Computed values

Crystal & Symmetry & System & Functional & Remark & Result \\
\hline
an N vacancy with added H near the interface of Al2O3 on Al0.25Ga0.75N(0001) & - & 1.5 Å into the Al0.25Ga0.75N from interface 1, the Ga face, (0001), of Al0.25Ga0.75N against Al2O3 & TASK & one site in one model; the passivant doesn't stay bonded at the defect; includes a wider rearrangement of the stack; its depth differs with its charge; the same calculation in HSE06 missed its lab check & transition level above valence band of Al0.25Ga0.75N (+4/+2) 1.75 eV; transition level above valence band of Al0.25Ga0.75N (+2/0) 1.95 eV \\
monoclinic ZrO$_{2}$ & #14 & (Ti$_{\mathrm{Zr}}$–La$_{\mathrm{Zr}}$) defect complex, charge -2, spin 1/2, about C1 symmetry, nucleus: O with 3 Zr at 2.14 to 2.25 Å and 1 Ti at 2.17 Å, 2.17 Å from the atom with the most spin & r2SCAN on HSE06 geometries & in a test radical the isotropic part was over 25% off the all-electron value & isotropic ¹⁷O hyperfine coupling a -0.06 MHz; axial ¹⁷O hyperfine coupling b (A∥ = a + 2b) -2.47 MHz \\
Ti at the symmetric Σ9 (114)[1$\bar{1}$0] tilt GB in W (bcc) & - & 1.17 solute atoms per nm² & r2SCAN meta-GGA & this method missed its lab check & segregation energy from its most stable site in bulk W (negative if bound) (most stable site) -0.48 eV \\
intermetallic ScAl & #221 & free-standing [110] nanowire (d = 0.78 nm), 12 atoms per repeat, as Al6Sc6 & r2SCAN meta-GGA & magnetic here, unlike the bulk, perhaps spuriously & mean change in bond length on relaxing from the ideal cut -1.3 %; largest distance between nuclei across the wire 6.5 Å \\
self-trapped holes (a peroxide at charge +2) in amorphous In-Ga oxide (In:Ga = 1:5) & - & Fermi level at the conduction band minimum, against the perfect film & HISS & a learned potential made the glass; not checked against measurements, and a related check on crystals missed & standard deviation over sites at the top of the valence band of the formation energy (charge +2) 0.34 eV \\
a-InGaZnO$_{4}$ with 6.9 surface OH sites per nm² & - & band of the Al-Cl stretch of Cl bonded to Al (one mode per cell) at the reacting site after the step O-AlCl2* + H2O → O-AlCl(OH)* + HCl (earlier: AlCl3 monomer binds at O-H and loses Cl as HCl), 1.2 nm² cell & r2SCAN+rVV10 & such values missed their lab check in r2SCAN+rVV10; one small patch, and a learned potential made the glass; noisy force constants; the product may have lower forms & harmonic wavenumber 529 cm-1; harmonic wavenumber with D in place of H 514 cm-1 \\
layered Ruddlesden-Popper perovskite Ba$_{4}$Zr$_{3}$O$_{10}$ & - & (001) film at +2% biaxial strain, space group Cmce, the ideal Ruddlesden-Popper cell's axes a ≤ b, single domain at 0 K and fixed strain & r2SCAN+rVV10 with PBEsol's Born charges and ε∞ & not checked against measurements & mean static permittivity 65.6; static permittivity normal to the film 24.2; static permittivity along a 86.3; static permittivity along b 86.3; static permittivity along c 24.2 \\
amorphous indium gallium zinc oxide with an atomic ratio of In:Ga:Zn = 2:3:1 & - & Ga atom (bonded to 4 O; 3.83 Å from the defect) at an O vacancy holding one H (charge -1; as H on metal; the missing O was bonded to 2 In, 1 Ga and 1 Zn; nearest metals In at 1.7 Å, Zn at 2.2 Å, Ga at 2.3 Å, In at 3.1 Å and Ga at 3.4 Å) & HSE06 on r2SCAN geometries & such values missed their lab check; a learned potential made the glass; it may ionize in a larger cell; metals trap two of the electrons, and in HSE06 such forms are almost never as stable as charge +1 & quadrupole coupling C_Q of ⁷¹Ga -16.8 MHz \\
gaseous CoBr(CO)3 & - & name: bromotricarbonylcobalt & binary-encounter-Bethe (BEB) theory on G0W0 levels//ωB97X-D3(BJ) & not checked against measurements; a ground state's spin is unsure & total electron-impact ionization cross section at 70 eV 15.9 Å²; total electron-impact ionization cross section at 100 eV 16.2 Å²; total electron-impact ionization cross section at 200 eV 14.0 Å²; total electron-impact ionization cross section at 500 eV 8.94 Å²; total electron-impact ionization cross section at 1000 eV 5.62 Å² \\
clean Mo(110) surface after addition of 10.7 H/nm² & - & recoil ejection of MoH from the surface, kick along the outward normal to the group MoH as a whole with ligands that it shared with its neighbours, which has 10 Mo-Mo, 2 Mo-H and 2 H-Mo bonds to the surface and whose Mo lies 1.06 Å below the highest atom, 0.84 nm² cell at 0 K & r2SCAN meta-GGA & this method missed its lab check on differences between elements' cohesive energies & frozen-atom removal energy (to take neutral MoH far away with every atom frozen) 8.62 eV \\
monoclinic HfO$_{2}$($\bar{1}$11) fluorinated to 18.3 F atoms/nm² & - & surface O atom (bonded to 3 Hf; 3.3 Å below the adsorbate-free surface's top heavy atom; one of 2 alike) beside intact adsorbed SiMe3(OMe), coverage 0.76 per nm² & r2SCAN+rVV10 & the surface is metastable, as it has a lower form; a bond of the surface opens & shortest bond length O-Hf 2.05 Å; longest bond length O-Hf 2.12 Å \\
the reaction CCCHO* + O* → CCCO* + OH* on Rh(100) & - & - & harmonic transition-state theory on r2SCAN+rVV10//rev-vdW-DF2 & the same calculation in rev-vdW-DF2 missed its lab check on barriers & log10 of the forward rate constant in s⁻¹ (200 °C, per site at unit coverages) -2.9; log10 of the forward rate constant in s⁻¹ (300 °C, per site at unit coverages) 0.0; log10 of the forward rate constant in s⁻¹ (400 °C, per site at unit coverages) 2.1; log10 of the backward rate constant in s⁻¹ (300 °C, per site at unit coverages) 0.8 \\
TaN (tantalum nitride) & #225 & free-standing (111) nanofilm (thickness 1.91 nm), 15 atomic layers, both faces Ta-terminated, 300 K, current along [10-1] & RPBE on rescaled r2SCAN geometries & not checked against measurements & ballistic conductance per width 23.2 G₀/nm; ballistic conductance per cross-sectional area 0.935 ×10¹⁵ S/m²; ratio to the bulk's ballistic conductance per area 0.579; ratio to the bulk's conductivity (at the same constant relaxation time) 0.384 \\
monoclinic Ga$_{2}$O$_{3}$ & - & (V$_{\mathrm{Ga}}$–S$_{\mathrm{O}}$) defect complex, in its lowest form at each charge & DD-r2SCAN & not checked against measurements & lowest principal value of the elastic dipole (positive if it expands the crystal) (charge -3, Fermi level at the valence band top) -2.7 eV; middle principal value of the elastic dipole (positive if it expands the crystal) (charge -3, Fermi level at the valence band top) 11.8 eV; highest principal value of the elastic dipole (positive if it expands the crystal) (charge -3, Fermi level at the valence band top) 19.2 eV \\
hydroxylated α-cristobalite SiO$_{2}$(101) (single silanols, 4.9 OH/nm²) & - & reaction Ta-O-H* + LaCp3 → Ta-O-La(C5H5)2* + CpH (next cycle's ligand exchange; following O-H* + TaCl5 → O-TaCl4* + HCl and then O-TaCl4* + H2O → O-TaCl3(OH)* + HCl and then O-TaCl3(OH)* + H2O → O-TaCl2(OH)2* + HCl and then O-TaCl2(OH)2* + H2O → O-TaCl(OH)3* + HCl and then O-TaCl(OH)3* + H2O → O-Ta(OH)4* + HCl; the grafted Ta is bonded to one O and one OH of the surface), 1.63 nm² cell & HSE06-D3(BJ)//r2SCAN+rVV10 & r2SCAN+rVV10 missed its lab check on barriers & activation barrier (from the adsorbed state) 0.36 eV; transition-state energy (relative to the separated reactants) -1.26 eV; reverse barrier (from the adsorbed products) 0.43 eV; overall barrier (largest rise from any state to a later one, desorption included) 0.76 eV \\
clean Ni(111) & - & reaction N2H4 → NHNH2* + H* (dissociative adsorption), 0.83 nm² cell & rev-vdW-DF2//r2SCAN+rVV10 & not checked against measurements & adsorption energy before reaction (negative if bound) -1.25 eV; reaction energy (from the separated reactants to the product) -1.67 eV \\
Si-O bond breaking by acid hydrolysis (H$_{3}$O⁺, aqueous) in the Si(CH$_{3}$)F$_{2}$-OSiH$_{3}$ cluster model of a low-dielectric-constant organosilicate & - & 3 further explicit waters, etchant at 1 mol/L, associative path & LC-ωPBE-D3(BJ)/SMD//B3LYP-D4 & this method missed its lab check; probably too high, as the hydronium must stay beside the bond & Gibbs energy of the reactant complex relative to the separated reactants (25 °C) 39.6 kJ/mol; Gibbs energy of the first intermediate relative to the separated reactants (adduct, 25 °C) 88.1 kJ/mol; Gibbs energy of the second transition state relative to the separated reactants (H transfer, 25 °C) 96.2 kJ/mol; Gibbs energy of the second intermediate relative to the separated reactants (adduct, 25 °C) 87.6 kJ/mol; Gibbs energy of the product complex relative to the separated reactants (25 °C) 59.0 kJ/mol \\
amorphous indium gallium zinc oxide with an atomic ratio of In:Ga:Zn = 5:1:3 & - & O atom (bonded to 1 In and 3 Zn; 3.36 Å from the defect) at interstitial H (charge -1; as H on metal; nearest metals Zn at 1.7 Å, Zn at 1.9 Å, In at 2.3 Å, Ga at 2.4 Å and Zn at 3.1 Å) & HSE06 on r2SCAN geometries & such values missed their lab check; a learned potential made the glass; usually not the lowest form at this charge & quadrupole coupling C_Q of ¹⁷O 3.90 MHz \\
vitreous GeSe$_{2}$ & - & one NH3 molecule, at one cell's bottleneck, centred 2.26 Å from the nearest atom of the undisturbed glass, closest contact H to Se 2.66 Å & rev-vdW-DF2 on r2SCAN+rVV10 geometries & not checked against measurements; a learned potential made the glass; one of the path's saddles is unconfirmed, so the barrier may be too low; a lower path may be missing & barrier to permeation (highest point of the easiest path through the glass, relative to the free gas) 0.31 eV; barrier to diffusion (highest point of the easiest path through the glass, relative to the lowest site) 1.11 eV \\
SiH$_{3}$SiH$_{2}$ adsorbate on Co/Si-terminated CoSi(100) with a preadsorbed Me-amd density of 3.2 nm⁻² & - & 1.56 nm² cell, Me-amd: N,N'-dimethylacetamidinate & rev-vdW-DF2 & this method missed its lab check on clean surfaces; the layer has a lower arrangement that the search missed; the clean surface's cell may differ in width & change in adsorption energy from the clean surface (positive if weaker) 1.90 eV \\
aqueous-phase dissociation according to [LaCl$_{2}$(H$_{2}$O)$_{7}$]⁺ ⇄ H⁺ + [LaCl$_{2}$(OH)(H$_{2}$O)$_{4}$] + 2 H$_{2}$O & - & - & ωB97M-V/SMD//B3LYP-D4 with no outer waters and a literature proton hydration energy & this method missed its lab check; the method's mean absolute error on like measurements is 4.1 log units & pKa at 25 °C 11.3; standard Gibbs energy of reaction at 25 °C 64.5 kJ/mol \\
Cr-doped wurtzite GaN with Cr on 25% of cation sites & - & stress-free, one quasi-random Ga36Cr12N48 cell, lowest unconstrained path found for polarization reversal in 48 formula units & DFT (PBEsol) & not checked against measurements; a structure has almost no gap, so the k-mesh may be too coarse; an electronic state is unsure & switching barrier 94.5 meV per formula unit \\
am-Al$_{2}$O$_{3}$ with a surface F concentration of 7.2 at./nm² & - & C atom (bonded to O and 2 C; one of 2 alike) of intact adsorbed hexafluoroacetylacetone (enol), coverage 0.90 per nm² & HSE06 ΔSCF on r2SCAN+rVV10 geometries & its lab check passed, but had no case like this; one small patch, and a learned potential made the glass; the surface is metastable, as it has a lower form; less sure, as electrons probably drifted into a level that the hole pulls down & core-level C 1s binding energy (from the vacuum level of the adsorbate-free surface, calibrated to one measured line) 294.83 eV \\
amorphous In-Zn oxide (In:Zn = 1:3) & - & O atom (bonded to 1 In and 3 Zn at 1.88 to 2.14 Å), defect-free, quenched sample 5 & LAK on r2SCAN geometries & such values missed their lab check; a learned potential made the glass & quadrupole coupling C_Q of ¹⁷O -2.57 MHz \\
amorphous indium-gallium oxide (1:2 In:Ga) & - & O atom (bonded to 1 In and 2 Ga; 3.92 Å from the defect) at an O vacancy holding two H (charge 0; as two H on metals; the missing O was bonded to 2 In and 1 Ga; nearest metals Ga at 1.9 Å, Ga at 2.7 Å, In at 2.9 Å, Ga at 3.2 Å and In at 3.3 Å) & r2SCAN meta-GGA & such values missed their lab check; a learned potential made the glass; the sign means little, as η is near 1 & quadrupole coupling C_Q of ¹⁷O 2.67 MHz; field-gradient asymmetry η 0.92 \\
CH$_{3}$O(ads) → CH$_{3}$(ads) + O(ads) on HfN(100) with mixed Hf/N termination & - & - & optB88-vdW//rev-vdW-DF2 & not checked against measurements & reaction energy (each species adsorbed separately) -0.63 eV \\
water-driven Si-H bond cleavage of the silicon native oxide model Si(OSiH$_{3}$)$_{2}$(SiH$_{3}$)-H in aqueous solution with H$_{3}$PO$_{4}$ assisting & - & 3 further explicit waters, etchant at 1 mol/L, associative path & ωB97M-V/SMD//B3LYP-D4 & this method missed its lab check & electronic energy of the reactant complex relative to the separated reactants -33.8 kJ/mol; electronic energy of the first transition state relative to the separated reactants (Si-O forms and 2 H transfers) 29.8 kJ/mol; electronic energy of the intermediate relative to the separated reactants (adduct) 14.6 kJ/mol; electronic energy of the second transition state relative to the separated reactants (Si-H breaks and H transfer) 39.7 kJ/mol; electronic energy of the product complex relative to the separated reactants -100.0 kJ/mol \\
amorphous indium gallium zinc oxide with an atomic ratio of In:Ga:Zn = 1:3:6 & - & O atom (neighbours Ga at 1.93 Å (which has 4 O), Zn at 1.97 Å (4 O), Zn at 1.99 Å (3 O), In at 2.16 Å (5 O); 2.54 Å from the defect) at an O vacancy (charge +2; the missing O was bonded to 1 Ga and 3 Zn; nearest metals Zn at 2.0 Å, Zn at 2.5 Å, Zn at 2.8 Å, Zn at 2.8 Å and Ga at 3.0 Å) & LAK with a full core hole on r2SCAN geometries & such values missed their lab check; a learned potential made the glass; includes a lasting rearrangement of the glass & shift of the onset of the O K-edge absorption (relative to the same atom without the defect) -0.02 eV; shift of the centroid of the O K-edge absorption (relative to the same atom without the defect) -0.20 eV \\
amorphous indium gallium zinc oxide with an atomic ratio of In:Ga:Zn = 1:3:2 & - & Zn atom (bonded to 5 O; 3.79 Å from the defect) at an O vacancy (charge 0; the missing O was bonded to 2 In, 1 Ga and 1 Zn; nearest metals In at 1.8 Å, Zn at 1.9 Å, In at 2.3 Å, Zn at 3.2 Å and Ga at 3.2 Å) & r2SCAN meta-GGA & not checked against measurements; a learned potential made the glass; includes a lasting rearrangement of the glass; with the core hole its sign may differ & initial-state Zn 1s binding-energy shift (relative to its element's mean in the defect-free film) 0.17 eV; initial-state Zn 1s binding-energy shift (relative to the same atom without the defect) 0.02 eV \\
4H-SiC (P63mc) with Mg on 1.56% of the C sites (7.6×10²⁰ cm⁻³) & - & periodic array of neutral dopants, site beside 4 Si (hexagonal), at the undoped r2SCAN lattice, site symmetry m, no spin-orbit coupling & TASK on r2SCAN geometries & not checked against measurements; another form is close in energy, and other methods may prefer it; other states lie between the host-like edges & theoretical gap between the doped cell's filled and empty bands (at the sampled k-points) 0.605 eV \\
bare In$_{0.5}$Ga$_{0.5}$As(110) surface & - & O atom (bonded to H and C; donating an H bond to O) of intact adsorbed hexafluoroacetylacetone (enol), coverage 0.69 per nm² & HSE06 ΔSCF on r2SCAN+rVV10 geometries & not checked against measurements; the alloy is an ordered stand-in & core-level O 1s binding-energy shift (relative to O bonded to H and C in gaseous Hhfac) -3.14 eV \\
a (111) superlattice of perovskite BaTiO3 and CaTiO3 & - & 3 and 1 cation planes in turn, stress-free, space group P1, pseudocubic axes a ≤ b ≤ c, single domain at 0 K and fixed strain & r2SCAN+rVV10 with PBEsol's Born charges and ε∞ & this method missed its lab check; the cell is polar, so this may be a frozen ferroelectric's response & lowest principal static permittivity 25.0; middle principal static permittivity 180; highest principal static permittivity 358 \\